Calculated properties

We ran r²SCAN, against HSE06's band edges on hydrogen at an interstitial site (Hᵢ) in Na₃B₅O₈S (P2₁/c) and found that its defect's donor level, below the conduction-band bottom is 2.90 eV, its defect's deepest level, from the nearer band edge is 2.31 eV, its defect's acceptor level, above the valence-band top is 2.31 eV and its formation energy of interstitial H⁺ at the valence-band top, from H2 gas is -0.62 eV.
When the (100) face of Sc₃Tl (Pm3̄m) is calculated with r2SCAN meta-GGA (remark: on the Sc side of (100), with the saddle 0.15 eV below the gas), the barrier to splitting gaseous NH3 in r2SCAN is 0.00 eV.
We ran r²SCAN+rVV10 on LaRuGe (P4/nmm) and found that its density is 7.93 g/cm³, its energy above competing phases is -19 meV/atom, its cohesive energy is 5.74 eV/atom and its states at Fermi level is 0.79 per eV per atom.
We ran r2SCAN meta-GGA on ScFe₁₀Si₂ (Immm) and found that its density is 6.76 g/cm³, its energy above competing phases is 31 meV/atom, its cohesive energy is 4.81 eV/atom and its states at Fermi level is 0.54 per eV per atom.